Simulation summary

magnesium selenide (MgSe) in R3m, +1% [11̄00] uniaxial strain by DFT-r2SCAN → unit cell dimension a 4.243 angstrom, cell parameter along the c axis 30.67 angstrom, ρ 3.251 g/cm³, average nearest-neighbor distance 2.576 angstrom, minimum first-shell distance around Se 2.575 angstrom, longest Se–neighbour distance in the first coordination sphere 2.584 angstrom [lab value: unstrained MgSe (rock salt, Fm-3m): density = 4.21 g/cm³]
3R-niobium diselenide, -1.5% [112̄0] uniaxial strain by r2SCAN+D3(BJ) → unit cell dimension a 3.458 angstrom, cell parameter along the c axis 19.19 angstrom, ρ 6.351 g/cm³, average nearest-neighbor distance 2.589 angstrom, minimum first-shell distance around Se 2.588 angstrom, longest Se–neighbour distance in the first coordination sphere 2.604 angstrom [lab value: unstrained NbSe2 (3R, R3m): a = 3.45 Å; unstrained NbSe2 (P63/mmc): density = 6.3 g/cm³]
Pd1 Pt1 Sc1 Y1 in F4̄3m by DFT-r2SCAN → unit cell dimension a 6.786 angstrom, ρ 9.252 g/cm³, average nearest-neighbor distance 2.939 angstrom
Al2 In1 N4 Sc1 in R3m, +0.5% equibiaxial strain in (0001) by DFT-r2SCAN → unit cell dimension a 3.076 angstrom, cell parameter along the c axis 30.01 angstrom, ρ 5.465 g/cm³, average nearest-neighbor distance 2.144 angstrom, minimum first-shell distance around Sc 2.198 angstrom, longest Sc–neighbour distance in the first coordination sphere 2.215 angstrom
Ag1 Ge2 Pd1 Sr1 in F222 by DFT-r2SCAN → unit cell dimension a 6.297 angstrom, b-axis lattice constant 6.315 angstrom, cell parameter along the c axis 10.34 angstrom, ρ 7.225 g/cm³, average nearest-neighbor distance 2.721 angstrom, average distance between Pd and its 4 nearest neighbours 2.595 angstrom
Al1 As2 Ga2 N1 in I4̄m2, P = 2.5 GPa by DFT-r2SCAN → unit cell dimension a 3.719 angstrom, cell parameter along the c axis 15.61 angstrom, ρ 5.080 g/cm³, average nearest-neighbor distance 2.230 angstrom, minimum first-shell distance around N 2.085 angstrom, longest N–neighbour distance in the first coordination sphere 2.085 angstrom
Au1 Cu1 In1 Pd1 in Pmmm by DFT-r2SCAN → unit cell dimension a 3.863 angstrom, b-axis lattice constant 3.961 angstrom, cell parameter along the c axis 4.187 angstrom, ρ 12.49 g/cm³, average nearest-neighbor distance 2.766 angstrom
Al2 B2 In1 N5 in Imm2, -1.5% [001] uniaxial strain by DFT-HSE06 → unit cell dimension a 2.920 angstrom, b-axis lattice constant 14.45 angstrom, cell parameter along the c axis 4.301 angstrom, ρ 4.768 g/cm³, average nearest-neighbor distance 1.709 angstrom, minimum first-shell distance around N 1.572 angstrom
alpha-quartz silica by DFT-HSE06 → unit cell dimension a 4.977 angstrom, cell parameter along the c axis 5.462 angstrom, ρ 2.554 g/cm³, average nearest-neighbor distance 1.610 angstrom, minimum first-shell distance around O 1.610 angstrom, longest O–neighbour distance in the first coordination sphere 1.613 angstrom [lab value: a = 4.913, c = 5.405 Å (quartz, 298 K), density = 2.65 g/cm³ (β-quartz (low-temperature, trigonal), 298 K)]
Br4 Cd1 Sn1 in C2/m by r2SCAN+rVV10 → unit cell dimension a 14.65 angstrom, b-axis lattice constant 4.108 angstrom, cell parameter along the c axis 7.283 angstrom, ρ 4.856 g/cm³, average nearest-neighbor distance 2.821 angstrom, average distance between Sn and its 6 nearest neighbours 2.978 angstrom
B1 N1 Ti2 in Cmcm by DFT-r2SCAN → unit cell dimension a 3.138 angstrom, b-axis lattice constant 17.10 angstrom, cell parameter along the c axis 3.008 angstrom, ρ 4.959 g/cm³, average nearest-neighbor distance 1.954 angstrom, minimum first-shell distance around Ti 2.002 angstrom
Pd1 Pt2 Sb2 in R3̄m, +2% [11̄00] uniaxial strain by DFT-r2SCAN → unit cell dimension a 4.076 angstrom, cell parameter along the c axis 21.20 angstrom, ρ 12.29 g/cm³, average nearest-neighbor distance 2.655 angstrom, minimum first-shell distance around Pd 2.782 angstrom, longest Pd–neighbour distance in the first coordination sphere 2.828 angstrom